Ca2Sn (Pnma) | r2SCAN+rVV10 | E<sub>form</sub>: -0.78 eV per atom
SmBiB<sub>2</sub>O<sub>6</sub> (P-1, triclinic) | DFT (r2SCAN) | E<sub>form</sub>: -2.64 eV per atom